Relaxed structures from a DFT study of the reaction O-H* + ZrBr4 → O-ZrBr3* + HBr (first ligand exchange) on hydroxylated α-Al2O3(0001), with 15.3 bridging OH per nm²

They can include metastable forms, forms that only their symmetry keeps from distorting, and reference structures, such as a clean host or a free molecule. Many lattices were held, and may come from another functional. Learned potentials proposed many of the starting structures, and made any amorphous part.

A slab (49 Al, 4 Br, 21 H, 84 O and 1 Zr atoms), relaxed in r2SCAN+rVV10 with the first 35 atoms held:
159
Lattice="12.5758 0 0 -6.2879 10.891 0 0 0 25" pbc="T T F"
Al 0.001 0 6
Al 8.085 1.556 6
Al 3.594 3.112 6
Al -0.897 4.668 6
Al 7.187 6.224 6
Al 2.696 7.78 6
Al -1.796 9.335 6
O 11.002 0.59 6.137
O 1.299 1.069 6.137
O 3.871 1.453 6.137
O 6.511 2.146 6.137
O 9.383 2.625 6.137
O -0.621 3.009 6.137
O 2.019 3.702 6.137
O 4.892 4.181 6.137
O 7.464 4.565 6.137
O -2.472 5.258 6.137
O 0.401 5.737 6.137
O 2.972 6.121 6.137
O 5.612 6.814 6.137
O -4.091 7.293 6.137
O -1.519 7.677 6.137
O 1.121 8.369 6.137
O 3.994 8.848 6.137
O 6.565 9.233 6.137
O -3.37 9.925 6.137
O -0.498 10.404 6.137
O 2.074 10.788 6.137
Al 5.39 1.038 7.002
Al 0.899 2.594 7.002
Al 8.984 4.149 7.002
Al 4.492 5.705 7.002
Al 0.001 7.261 7.002
Al -4.49 8.817 7.002
Al 3.594 10.373 7.002
Al 2.694 0.518 7.281
Al 10.781 2.075 7.282
Al 6.291 3.631 7.278
Al 1.795 5.185 7.278
Al -2.696 6.74 7.279
Al 5.395 8.3 7.279
Al 0.897 9.857 7.275
O 4.28 0.065 8.279
O 6.788 0.554 8.281
O 9.599 0.929 8.278
O -0.213 1.625 8.282
O 2.295 2.121 8.277
O 5.108 2.488 8.273
O 7.871 3.176 8.278
O 10.382 3.666 8.274
O 0.615 4.049 8.281
O 3.377 4.737 8.276
O 5.887 5.223 8.274
O 8.698 5.596 8.275
O -1.113 6.293 8.28
O 1.398 6.789 8.28
O 4.206 7.152 8.277
O 6.972 7.845 8.277
O -3.09 8.334 8.277
O -0.283 8.711 8.281
O 2.477 9.403 8.273
O 4.994 9.895 8.279
O -4.771 10.266 8.276
Al 3.596 3.113 9.133
Al 2.698 7.788 9.121
Al -1.803 9.335 9.145
Al 0.011 0.005 9.161
Al 8.087 1.556 9.155
Al -0.906 4.665 9.15
Al 7.189 6.218 9.156
Al 5.391 1.037 9.611
Al 0.902 2.596 9.621
Al 8.973 4.141 9.614
Al 4.498 5.698 9.601
Al -0.007 7.269 9.602
Al -4.495 8.812 9.61
Al 3.608 10.38 9.604
O 3.857 1.664 10.439
O 5.803 6.697 10.445
O 3.806 8.735 10.445
O 8.376 0.11 10.46
O 11.194 0.476 10.467
O 1.117 0.96 10.464
O 6.701 2.031 10.456
O 9.206 2.509 10.466
O -0.612 3.238 10.473
O 2.206 3.621 10.477
O 4.698 4.07 10.462
O 7.454 4.781 10.464
O -2.29 5.133 10.45
O 0.205 5.648 10.462
O 2.951 6.325 10.459
O 8.3 7.178 10.456
O -1.51 7.9 10.479
O 1.299 8.275 10.484
O 6.567 9.456 10.461
O -3.185 9.806 10.459
O -0.68 10.279 10.469
Al 2.689 0.508 11.423
Al 10.791 2.062 11.412
Al 6.293 3.615 11.422
Al 1.747 5.222 11.389
Al -2.713 6.723 11.385
Al 5.419 8.293 11.391
Al 0.909 9.887 11.353
Al 2.734 7.763 11.65
Al 12.555 0.009 11.74
Al 8.081 1.584 11.73
Al 3.588 3.079 11.664
Al -0.926 4.664 11.72
Al 7.159 6.229 11.73
Al -1.83 9.333 11.702
O 6.953 0.429 12.542
O 4.256 7.287 12.488
O 9.61 1.081 12.573
O -0.417 1.534 12.624
O 2.438 2.025 12.565
O 5.1 2.653 12.552
O 7.661 3.092 12.621
O -2.037 3.543 12.61
O 0.645 4.31 12.599
O 3.253 4.707 12.616
O 6.005 5.111 12.586
H 4.027 5.332 12.589
O 8.699 5.753 12.559
O -1.359 6.189 12.579
H -0.608 6.791 12.588
O 6.772 7.758 12.609
O -2.942 8.215 12.594
O 5.117 9.764 12.588
O -4.767 10.438 12.579
O -2.205 10.855 12.602
H 4.785 0.637 12.652
H 0.352 2.129 12.678
H 8.4 3.723 12.671
O 1.595 6.766 12.689
H 7.527 8.369 12.663
O 2.283 9.253 12.669
O -0.274 8.922 12.753
H 3.018 9.892 12.793
H 4.366 7.424 13.44
H -0.444 9.595 13.448
H 7.092 0.287 13.493
H 9.756 1.306 13.494
H 2.661 1.979 13.512
H 5.107 2.827 13.506
H -1.696 3.303 13.477
H 0.716 4.622 13.512
H 6.231 4.874 13.491
H 8.878 5.952 13.479
H -2.625 7.967 13.467
H 5.395 9.494 13.469
H -4.592 10.674 13.493
H 3.166 4.404 13.667
Zr 1.274 7.922 14.256
Br 3.379 3.535 15.29
Br 3.476 7.818 15.547
Br 0.483 10.121 15.536
Br -0.118 6.289 15.589

A slab (49 Al, 4 Br, 21 H, 84 O and 1 Zr atoms), relaxed in r2SCAN+rVV10 with the first 35 atoms held:
159
Lattice="12.5758 0 0 -6.2879 10.891 0 0 0 25" pbc="T T F"
Al 0.001 0 6
Al 8.085 1.556 6
Al 3.594 3.112 6
Al -0.897 4.668 6
Al 7.187 6.224 6
Al 2.696 7.78 6
Al -1.796 9.335 6
O 11.002 0.59 6.137
O 1.299 1.069 6.137
O 3.871 1.453 6.137
O 6.511 2.146 6.137
O 9.383 2.625 6.137
O -0.621 3.009 6.137
O 2.019 3.702 6.137
O 4.892 4.181 6.137
O 7.464 4.565 6.137
O -2.472 5.258 6.137
O 0.401 5.737 6.137
O 2.972 6.121 6.137
O 5.612 6.814 6.137
O -4.091 7.293 6.137
O -1.519 7.677 6.137
O 1.121 8.369 6.137
O 3.994 8.848 6.137
O 6.565 9.233 6.137
O -3.37 9.925 6.137
O -0.498 10.404 6.137
O 2.074 10.789 6.137
Al 5.391 1.038 7.002
Al 0.899 2.594 7.002
Al 8.984 4.149 7.002
Al 4.492 5.705 7.002
Al 0.001 7.261 7.002
Al -4.491 8.817 7.002
Al 3.594 10.373 7.002
Al 2.696 0.516 7.279
Al 10.778 2.072 7.279
Al 6.291 3.63 7.279
Al 1.798 5.188 7.272
Al -2.696 6.745 7.278
Al 5.393 8.299 7.28
Al 0.898 9.857 7.28
O 4.278 0.069 8.28
O 6.789 0.561 8.279
O 9.6 0.932 8.281
O -0.216 1.62 8.281
O 2.295 2.114 8.274
O 5.11 2.49 8.276
O 7.871 3.178 8.282
O 10.38 3.667 8.273
O 0.614 4.041 8.276
O 3.378 4.733 8.277
O 5.89 5.225 8.278
O 8.7 5.598 8.277
O -1.116 6.291 8.271
O 1.398 6.783 8.276
O 4.208 7.154 8.273
O 6.974 7.846 8.277
O -3.092 8.34 8.274
O -0.284 8.712 8.28
O 2.476 9.405 8.278
O 4.991 9.895 8.279
O -4.774 10.266 8.275
Al 3.601 3.104 9.134
Al -0.907 4.665 9.127
Al 2.698 7.789 9.144
Al 8.087 1.555 9.16
Al 7.194 6.226 9.155
Al -1.801 9.338 9.159
Al -6.284 10.882 9.157
Al 5.394 1.034 9.616
Al 0.888 2.57 9.597
Al 8.973 4.148 9.615
Al 4.51 5.71 9.595
Al -0.017 7.279 9.598
Al -4.487 8.817 9.614
Al 3.595 10.378 9.617
O 2.204 3.592 10.447
O 0.203 5.625 10.433
O 2.971 6.343 10.438
O 5.806 6.706 10.447
O 8.363 0.126 10.467
O 11.19 0.481 10.48
O 1.115 0.953 10.458
O 3.865 1.681 10.452
O 6.692 2.041 10.47
O 9.201 2.521 10.472
O -0.619 3.227 10.465
O 4.691 4.085 10.475
O 7.458 4.79 10.468
O -2.285 5.147 10.454
O 8.307 7.185 10.466
O -1.529 7.899 10.456
O 1.306 8.24 10.476
O 3.806 8.737 10.451
O 6.566 9.454 10.462
O -3.181 9.814 10.467
O -0.676 10.292 10.464
Al 1.793 5.201 11.225
Al 2.698 0.517 11.405
Al 10.766 2.06 11.422
Al 6.293 3.634 11.424
Al -2.691 6.743 11.402
Al 5.393 8.291 11.395
Al 0.91 9.861 11.407
Al 12.569 -0.001 11.728
Al 8.055 1.581 11.732
Al 3.596 3.116 11.693
Al -0.928 4.652 11.678
Al 7.164 6.244 11.722
Al 2.691 7.798 11.721
Al -1.797 9.35 11.731
O -1.256 6.189 12.527
O 4.219 7.299 12.506
O 6.925 0.449 12.595
O 9.583 1.118 12.604
O -0.379 1.556 12.558
O 2.424 2.052 12.566
O 5.101 2.687 12.572
O 7.659 3.105 12.626
H 0.828 3.26 12.564
O -2.009 3.551 12.614
O 0.701 4.241 12.577
O 3.139 4.712 12.623
O 6.007 5.131 12.585
H 3.918 5.319 12.643
O 8.701 5.774 12.583
O 1.543 6.585 12.629
H 0.647 6.993 12.641
O 6.765 7.764 12.614
O -2.924 8.217 12.609
H 7.51 8.389 12.648
O -0.246 8.868 12.557
O 2.268 9.3 12.615
O 5.136 9.769 12.599
O -4.757 10.445 12.58
O -2.223 10.877 12.613
H 4.813 0.605 12.681
H 8.399 3.735 12.669
H 3.031 9.899 12.702
H 7.228 0.195 13.471
H 9.664 1.433 13.507
H -0.4 1.684 13.515
H 2.686 1.9 13.486
H 5.16 2.872 13.516
H -1.698 3.429 13.525
H 6.244 4.91 13.49
H 8.781 6.042 13.501
H -1.271 6.254 13.493
H 4.312 7.371 13.467
H -2.642 8.06 13.514
H -0.086 8.986 13.498
H 5.434 9.46 13.46
H -4.564 10.677 13.49
Zr 1.737 5.054 14.383
Br -0.062 3.267 15.387
Br 3.371 3.25 15.447
Br -0.083 6.73 15.402
Br 3.423 6.722 15.487

A slab (49 Al, 4 Br, 21 H, 84 O and 1 Zr atoms), relaxed in r2SCAN+rVV10 with the first 35 atoms held:
159
Lattice="12.5758 0 0 -6.2879 10.891 0 0 0 25" pbc="T T F"
Al 0.001 0 6
Al 8.085 1.556 6
Al 3.594 3.112 6
Al -0.897 4.668 6
Al 7.187 6.224 6
Al 2.696 7.78 6
Al -1.796 9.335 6
O 11.002 0.59 6.137
O 1.299 1.069 6.137
O 3.871 1.453 6.137
O 6.511 2.146 6.137
O 9.383 2.625 6.137
O -0.621 3.009 6.137
O 2.019 3.702 6.137
O 4.892 4.181 6.137
O 7.464 4.565 6.137
O -2.472 5.258 6.137
O 0.401 5.737 6.137
O 2.972 6.121 6.137
O 5.612 6.814 6.137
O -4.091 7.293 6.137
O -1.519 7.677 6.137
O 1.121 8.369 6.137
O 3.994 8.848 6.137
O 6.565 9.233 6.137
O -3.37 9.925 6.137
O -0.498 10.404 6.137
O 2.074 10.789 6.137
Al 5.391 1.038 7.002
Al 0.899 2.594 7.002
Al 8.984 4.149 7.002
Al 4.492 5.705 7.002
Al 0.001 7.261 7.002
Al -4.491 8.817 7.002
Al 3.594 10.373 7.002
Al 2.697 0.516 7.279
Al 10.778 2.073 7.278
Al 6.29 3.629 7.28
Al 1.798 5.188 7.273
Al -2.697 6.745 7.277
Al 5.392 8.298 7.28
Al 0.899 9.857 7.279
O 4.279 0.068 8.277
O 6.792 0.561 8.278
O 9.603 0.934 8.283
O -0.216 1.621 8.284
O 2.295 2.115 8.278
O 5.111 2.489 8.277
O 7.871 3.178 8.283
O 10.381 3.667 8.274
O 0.613 4.041 8.276
O 3.376 4.73 8.28
O 5.887 5.223 8.278
O 8.696 5.597 8.278
O -1.116 6.291 8.268
O 1.398 6.783 8.275
O 4.208 7.154 8.272
O 6.972 7.846 8.277
O -3.093 8.337 8.271
O -0.283 8.711 8.276
O 2.478 9.407 8.278
O 4.992 9.899 8.281
O -4.773 10.266 8.274
Al 3.604 3.102 9.146
Al -0.908 4.668 9.122
Al 2.699 7.79 9.143
Al 8.087 1.555 9.159
Al 7.187 6.224 9.157
Al -1.8 9.337 9.154
Al -6.279 10.883 9.154
Al 5.398 1.031 9.619
Al 0.892 2.571 9.597
Al 8.964 4.152 9.614
Al 4.505 5.702 9.599
Al -0.013 7.283 9.596
Al -4.486 8.813 9.61
Al 3.599 10.381 9.618
O -2.293 5.152 10.449
O 0.2 5.63 10.428
O 2.969 6.343 10.437
O 5.8 6.703 10.448
O -1.529 7.896 10.449
O 3.81 8.741 10.45
O 8.373 0.132 10.469
O 11.194 0.488 10.493
O 1.113 0.95 10.462
O 3.868 1.673 10.453
O 6.695 2.038 10.472
O 9.205 2.528 10.472
O -0.614 3.233 10.477
O 2.19 3.593 10.456
O 4.676 4.078 10.482
O 7.448 4.786 10.471
O 8.297 7.182 10.463
O 1.312 8.245 10.471
O 6.566 9.453 10.46
O -3.175 9.803 10.454
O -0.664 10.285 10.455
Al 1.788 5.205 11.23
Al 2.728 0.488 11.403
Al 10.775 2.077 11.407
Al 6.273 3.623 11.433
Al -2.709 6.75 11.399
Al 5.392 8.291 11.396
Al 0.919 9.864 11.407
Al 8.067 1.585 11.731
Al 3.558 3.093 11.719
Al -0.945 4.693 11.67
Al 7.149 6.236 11.726
Al 2.695 7.8 11.72
Al -1.776 9.329 11.723
Al -6.281 10.879 11.718
O -1.286 6.214 12.515
O 4.222 7.307 12.507
O 6.945 0.448 12.598
O 9.615 1.143 12.613
O -0.298 1.586 12.589
O 2.493 1.953 12.592
O 5.081 2.679 12.573
O 7.656 3.103 12.627
H 0.568 3.328 12.644
O -1.986 3.556 12.616
O 0.659 4.3 12.607
O 3.116 4.705 12.622
O 5.99 5.125 12.587
H 3.917 5.285 12.64
O 8.688 5.768 12.58
O 1.544 6.597 12.622
H 0.656 7.021 12.641
O 6.762 7.764 12.611
O -2.935 8.221 12.595
H 7.511 8.384 12.647
O -0.227 8.853 12.553
O 2.278 9.304 12.611
O 5.145 9.786 12.607
O -4.75 10.432 12.576
O -2.201 10.835 12.599
H 4.8 0.593 12.71
H 8.377 3.754 12.667
H 3.045 9.894 12.708
H 1.565 1.985 12.84
H 7.242 0.192 13.475
H 9.642 1.502 13.504
H -0.518 1.569 13.531
H 5.113 2.834 13.524
H -1.686 3.455 13.533
H 6.208 4.905 13.498
H 8.781 6.027 13.5
H -1.26 6.296 13.483
H 4.297 7.388 13.47
H -2.67 8.066 13.506
H -0.083 8.986 13.495
H 5.455 9.461 13.459
H -4.492 10.682 13.467
Zr 1.763 5.098 14.411
Br 0.037 3.225 15.397
Br -0.174 6.689 15.395
Br 3.483 3.491 15.509
Br 3.289 6.947 15.476

A slab (49 Al, 4 Br, 21 H, 84 O and 1 Zr atoms), relaxed in r2SCAN+rVV10 with the first 35 atoms held:
159
Lattice="12.5758 0 0 -6.2879 10.891 0 0 0 25" pbc="T T F"
Al 0.001 0 6
Al 8.085 1.556 6
Al 3.594 3.112 6
Al -0.897 4.668 6
Al 7.187 6.224 6
Al 2.696 7.78 6
Al -1.796 9.335 6
O 11.002 0.59 6.137
O 1.299 1.069 6.137
O 3.871 1.453 6.137
O 6.511 2.146 6.137
O 9.383 2.625 6.137
O -0.621 3.009 6.137
O 2.019 3.702 6.137
O 4.892 4.181 6.137
O 7.464 4.565 6.137
O -2.472 5.258 6.137
O 0.401 5.737 6.137
O 2.972 6.121 6.137
O 5.612 6.814 6.137
O -4.091 7.293 6.137
O -1.519 7.677 6.137
O 1.121 8.369 6.137
O 3.994 8.848 6.137
O 6.565 9.233 6.137
O -3.37 9.925 6.137
O -0.498 10.404 6.137
O 2.074 10.788 6.137
Al 5.39 1.038 7.002
Al 0.899 2.594 7.002
Al 8.984 4.149 7.002
Al 4.492 5.705 7.002
Al 0.001 7.261 7.002
Al -4.49 8.817 7.002
Al 3.594 10.373 7.002
Al 2.693 0.52 7.274
Al 10.78 2.075 7.28
Al 6.29 3.633 7.275
Al 1.797 5.188 7.282
Al -2.694 6.74 7.278
Al 5.392 8.297 7.28
Al 0.9 9.854 7.278
O 4.267 0.07 8.264
O 6.788 0.559 8.272
O 9.596 0.927 8.278
O -0.215 1.622 8.275
O 2.295 2.117 8.273
O 5.103 2.491 8.274
O 7.87 3.177 8.275
O 10.383 3.669 8.277
O 0.616 4.047 8.276
O 3.378 4.74 8.279
O 5.89 5.223 8.273
O 8.703 5.596 8.276
O -1.111 6.29 8.279
O 1.397 6.795 8.296
O 4.214 7.162 8.289
O 6.975 7.841 8.276
O -3.095 8.334 8.269
O -0.276 8.713 8.288
O 2.481 9.395 8.292
O 4.987 9.886 8.283
O -4.775 10.265 8.272
Al 8.084 1.559 9.146
Al 3.586 3.118 9.149
Al 7.191 6.214 9.149
Al -1.812 9.336 9.133
Al -6.283 10.888 9.147
Al -0.894 4.667 9.154
Al 2.708 7.776 9.174
Al 5.372 1.064 9.586
Al 0.898 2.592 9.606
Al 8.988 4.143 9.609
Al 4.495 5.703 9.614
Al 0.001 7.261 9.616
Al -4.499 8.805 9.605
Al 3.599 10.371 9.614
O 5.818 6.694 10.447
O -0.735 10.313 10.406
O 8.355 0.09 10.461
O 11.198 0.476 10.45
O 1.116 0.957 10.453
O 3.863 1.678 10.453
O 6.703 2.021 10.453
O 9.202 2.502 10.454
O -0.616 3.235 10.457
O 2.206 3.589 10.456
O 4.712 4.069 10.461
O 7.47 4.775 10.46
O -2.28 5.139 10.464
O 0.219 5.636 10.466
O 2.965 6.351 10.456
O 8.309 7.176 10.46
O -1.523 7.901 10.45
O 1.331 8.292 10.533
O 3.786 8.762 10.532
O 6.565 9.449 10.452
O -3.198 9.803 10.456
Al 0.79 9.895 11.26
Al 2.69 0.512 11.381
Al 10.798 2.07 11.387
Al 6.301 3.61 11.387
Al 1.803 5.182 11.389
Al -2.687 6.729 11.389
Al 5.422 8.283 11.39
Al 12.56 0.014 11.712
Al 8.101 1.559 11.723
Al 3.576 3.122 11.713
Al -0.913 4.681 11.728
Al 7.178 6.224 11.716
Al -1.84 9.34 11.704
Al 2.708 7.781 11.784
O 7.007 0.368 12.518
O 9.641 1.084 12.526
O 4.283 7.26 12.496
O -0.247 8.898 12.495
H 4.792 0.632 12.61
O -0.408 1.537 12.608
O 2.446 1.993 12.592
H 0.35 2.147 12.641
O 5.119 2.627 12.561
O 7.663 3.063 12.624
O -2.044 3.548 12.595
O 0.631 4.214 12.564
O 3.175 4.639 12.606
O 6.054 5.089 12.603
H 3.929 5.254 12.634
O 8.718 5.755 12.563
O -1.314 6.209 12.62
O 1.556 6.663 12.611
H -0.555 6.817 12.645
O 6.785 7.748 12.617
O -2.932 8.213 12.612
O 5.156 9.759 12.586
O -4.765 10.428 12.557
O -2.216 10.869 12.6
H 8.42 3.675 12.669
H 7.542 8.358 12.654
H 3.249 9.799 12.961
O 2.534 9.157 13.205
H 2.804 1.728 13.443
H -1.702 3.258 13.446
H 6.43 4.822 13.447
H 4.499 7.269 13.431
H -0.164 9.189 13.412
H 5.51 9.513 13.446
H 6.957 0.221 13.467
H 9.839 1.199 13.459
H 5.271 2.901 13.468
H 0.806 4.441 13.478
H 8.882 6.006 13.473
H 1.913 6.371 13.461
H -2.546 7.942 13.45
H -4.613 10.67 13.471
Zr 2.485 9.136 15.418
Br 3.171 6.677 15.487
Br 0.074 10.024 15.494
Br 4.305 10.882 15.51
Br 2.403 9.078 17.955

A slab (49 Al, 4 Br, 21 H, 84 O and 1 Zr atoms), relaxed in r2SCAN+rVV10 with the first 35 atoms held:
159
Lattice="12.5758 0 0 -6.2879 10.891 0 0 0 25" pbc="T T F"
Al 0.001 0 6
Al 8.085 1.556 6
Al 3.594 3.112 6
Al -0.897 4.668 6
Al 7.187 6.224 6
Al 2.696 7.78 6
Al -1.796 9.335 6
O 11.002 0.59 6.137
O 1.299 1.069 6.137
O 3.871 1.453 6.137
O 6.511 2.146 6.137
O 9.383 2.625 6.137
O -0.621 3.009 6.137
O 2.019 3.702 6.137
O 4.892 4.181 6.137
O 7.464 4.565 6.137
O -2.472 5.258 6.137
O 0.401 5.737 6.137
O 2.972 6.121 6.137
O 5.612 6.814 6.137
O -4.091 7.293 6.137
O -1.519 7.677 6.137
O 1.121 8.369 6.137
O 3.994 8.848 6.137
O 6.565 9.233 6.137
O -3.37 9.925 6.137
O -0.498 10.404 6.137
O 2.074 10.789 6.137
Al 5.391 1.038 7.002
Al 0.899 2.594 7.002
Al 8.984 4.149 7.002
Al 4.492 5.705 7.002
Al 0.001 7.261 7.002
Al -4.491 8.817 7.002
Al 3.594 10.373 7.002
Al 2.696 0.52 7.272
Al 10.778 2.077 7.278
Al 6.291 3.631 7.279
Al 1.797 5.189 7.28
Al -2.694 6.739 7.279
Al 5.388 8.296 7.279
Al 0.902 9.854 7.279
O 4.277 0.065 8.277
O 6.789 0.557 8.278
O 9.599 0.93 8.277
O -0.217 1.624 8.271
O 2.296 2.116 8.276
O 5.107 2.487 8.272
O 7.872 3.178 8.277
O 10.382 3.673 8.274
O 0.614 4.044 8.28
O 3.374 4.737 8.278
O 5.889 5.228 8.279
O 8.7 5.599 8.276
O -1.112 6.292 8.28
O 1.399 6.784 8.279
O 4.21 7.155 8.281
O 6.97 7.843 8.281
O -3.095 8.338 8.274
O -0.279 8.714 8.276
O 2.481 9.402 8.282
O 4.99 9.89 8.274
O -4.775 10.265 8.275
Al 3.596 3.121 9.143
Al -1.789 9.328 9.134
Al 6.279 10.889 9.127
Al 8.092 1.559 9.155
Al -0.903 4.671 9.159
Al 7.19 6.215 9.157
Al 2.697 7.778 9.159
Al 5.41 1.042 9.595
Al 0.882 2.612 9.599
Al 8.988 4.15 9.614
Al 4.493 5.711 9.617
Al 0.005 7.257 9.616
Al -4.501 8.793 9.597
Al 3.584 10.371 9.616
O 1.102 0.958 10.433
O 3.87 1.675 10.437
O 6.705 2.039 10.447
O -3.186 9.816 10.446
O 8.357 0.123 10.468
O 11.19 0.48 10.455
O 9.205 2.518 10.466
O -0.63 3.232 10.456
O 2.206 3.573 10.476
O 4.705 4.07 10.451
O 7.464 4.787 10.462
O -2.282 5.146 10.466
O 0.223 5.624 10.464
O 2.973 6.349 10.467
O 5.801 6.704 10.48
O 8.301 7.176 10.458
O -1.525 7.905 10.451
O 1.302 8.265 10.469
O 3.811 8.744 10.472
O 6.567 9.45 10.465
O -0.699 10.309 10.475
Al 2.691 0.533 11.224
Al 10.783 2.076 11.402
Al 6.292 3.624 11.395
Al 1.808 5.193 11.408
Al -2.691 6.741 11.405
Al 5.377 8.284 11.421
Al 0.903 9.859 11.424
Al 8.063 1.577 11.722
Al 3.591 3.131 11.72
Al -0.897 4.683 11.731
Al 7.179 6.223 11.728
Al 2.665 7.805 11.731
Al -1.794 9.34 11.693
Al 6.259 10.876 11.678
O -0.357 1.521 12.528
O 5.118 2.632 12.507
O 4.038 0.045 12.621
O 6.904 0.465 12.584
H 4.818 0.651 12.641
O 9.599 1.107 12.583
O 2.442 1.918 12.628
H 1.547 2.326 12.64
O 7.664 3.098 12.613
O -2.026 3.55 12.609
H 8.409 3.722 12.647
O 0.653 4.2 12.556
O 3.166 4.632 12.617
O 6.035 5.102 12.6
O 8.718 5.776 12.578
O -1.325 6.21 12.612
O 1.535 6.672 12.594
O 4.194 7.342 12.604
O 6.808 7.78 12.559
O -2.966 8.275 12.564
O -0.289 8.91 12.571
O 2.269 9.329 12.625
H -4.564 9.483 12.566
O 5.177 9.774 12.614
O -4.688 10.464 12.577
H 3.928 5.232 12.704
H -0.577 6.829 12.682
H 3.009 9.959 12.669
H 7.137 0.246 13.49
H 9.679 1.374 13.501
H -0.372 1.587 13.495
H 5.211 2.704 13.468
H -1.744 3.393 13.514
H 0.816 4.309 13.497
H 6.335 4.79 13.459
H 8.914 6.002 13.489
H 1.836 6.419 13.471
H 4.27 7.662 13.506
H 6.776 7.899 13.516
H -2.706 8.124 13.486
H -0.23 9.094 13.515
H 5.49 9.653 13.525
Zr 2.636 0.391 14.382
Br 0.826 2.082 15.398
Br -5.453 9.508 15.391
Br -2.019 9.47 15.441
Br 4.328 2.047 15.493

A slab (49 Al, 3 Br, 20 H, 84 O and 1 Zr atoms), relaxed in r2SCAN+rVV10 with the first 35 atoms held:
157
Lattice="12.5758 0 0 -6.2879 10.891 0 0 0 25" pbc="T T F"
Al 0.001 0 6
Al 8.085 1.556 6
Al 3.594 3.112 6
Al -0.897 4.668 6
Al 7.187 6.224 6
Al 2.696 7.78 6
Al -1.796 9.335 6
O 11.002 0.59 6.137
O 1.299 1.069 6.137
O 3.871 1.453 6.137
O 6.511 2.146 6.137
O 9.383 2.625 6.137
O -0.621 3.009 6.137
O 2.019 3.702 6.137
O 4.892 4.181 6.137
O 7.464 4.565 6.137
O -2.472 5.258 6.137
O 0.401 5.737 6.137
O 2.972 6.121 6.137
O 5.612 6.814 6.137
O -4.091 7.293 6.137
O -1.519 7.677 6.137
O 1.121 8.369 6.137
O 3.994 8.848 6.137
O 6.565 9.233 6.137
O -3.37 9.925 6.137
O -0.498 10.404 6.137
O 2.074 10.789 6.137
Al 5.391 1.038 7.002
Al 0.899 2.594 7.002
Al 8.984 4.149 7.002
Al 4.492 5.705 7.002
Al 0.001 7.261 7.002
Al -4.491 8.817 7.002
Al 3.594 10.373 7.002
Al 2.695 0.516 7.278
Al 10.78 2.073 7.279
Al 6.291 3.63 7.278
Al 1.796 5.187 7.274
Al -2.695 6.744 7.278
Al 5.392 8.299 7.28
Al 0.899 9.857 7.278
O 4.278 0.069 8.278
O 6.789 0.562 8.278
O 9.6 0.933 8.277
O -0.213 1.621 8.28
O 2.297 2.115 8.274
O 5.111 2.49 8.277
O 7.871 3.179 8.281
O 10.382 3.668 8.276
O 0.615 4.044 8.278
O 3.377 4.734 8.279
O 5.888 5.223 8.278
O 8.701 5.597 8.278
O -1.116 6.292 8.274
O 1.398 6.785 8.276
O 4.206 7.152 8.276
O 6.973 7.844 8.276
O -3.093 8.338 8.274
O -0.284 8.713 8.278
O 2.477 9.405 8.278
O 4.991 9.893 8.276
O -4.773 10.265 8.274
Al 3.6 3.106 9.134
Al -0.906 4.667 9.142
Al 2.695 7.787 9.147
Al 8.09 1.557 9.156
Al 7.191 6.223 9.151
Al -1.802 9.339 9.153
Al -6.284 10.883 9.155
Al 5.396 1.036 9.612
Al 0.894 2.574 9.602
Al 8.98 4.15 9.616
Al 4.5 5.709 9.601
Al -0.014 7.282 9.597
Al -4.49 8.815 9.611
Al 3.596 10.377 9.611
O 0.203 5.638 10.435
O 5.804 6.704 10.448
O 8.365 0.13 10.458
O 11.192 0.477 10.463
O 1.118 0.952 10.456
O 3.867 1.676 10.452
O 6.696 2.04 10.47
O 9.205 2.523 10.47
O -0.606 3.232 10.469
O 2.204 3.594 10.452
O 4.69 4.079 10.477
O 7.459 4.789 10.466
O -2.279 5.137 10.467
O 2.962 6.338 10.455
O 8.305 7.181 10.462
O -1.525 7.901 10.457
O 1.307 8.253 10.471
O 3.809 8.735 10.451
O 6.567 9.452 10.46
O -3.18 9.81 10.461
O -0.676 10.295 10.462
Al 1.768 5.192 11.251
Al 2.701 0.501 11.399
Al 10.79 2.066 11.402
Al 6.292 3.633 11.409
Al -2.694 6.734 11.394
Al 5.398 8.294 11.398
Al 0.913 9.87 11.391
Al 12.56 0.007 11.726
Al 8.071 1.589 11.728
Al 3.579 3.104 11.69
Al -0.885 4.656 11.717
Al 7.16 6.244 11.715
Al 2.702 7.818 11.723
Al -1.795 9.341 11.721
O 2.425 2.018 12.547
O -1.278 6.218 12.524
O 4.223 7.311 12.518
O 6.938 0.456 12.6
O 9.609 1.11 12.57
O -0.414 1.529 12.619
O 5.096 2.68 12.572
O 7.653 3.105 12.628
O -1.993 3.547 12.631
O 0.675 4.343 12.642
O 3.156 4.689 12.63
O 6.001 5.129 12.578
O 8.69 5.77 12.586
H 0.661 7.08 12.637
O 6.767 7.763 12.614
O -2.939 8.221 12.598
H 7.512 8.389 12.645
O -0.242 8.874 12.569
O 2.281 9.334 12.605
O 5.129 9.775 12.585
O -4.763 10.439 12.572
O -2.215 10.862 12.614
H 4.818 0.594 12.665
H 0.359 2.117 12.675
H 8.388 3.739 12.683
H 3.942 5.285 12.66
O 1.563 6.685 12.654
H 3.041 9.94 12.655
H 7.295 0.189 13.452
H 9.779 1.338 13.485
H 2.596 1.848 13.481
H 5.263 2.842 13.501
H -1.603 3.255 13.461
H 6.25 4.927 13.484
H 8.759 6.064 13.496
H -1.351 6.214 13.487
H 4.346 7.339 13.475
H -2.655 8.062 13.502
H -0.105 9.12 13.486
H 5.416 9.498 13.46
H -4.605 10.678 13.487
Zr 1.639 5.017 14.219
Br 3.666 6.142 15.472
Br -0.24 6.229 15.545
Br 1.703 2.844 15.6
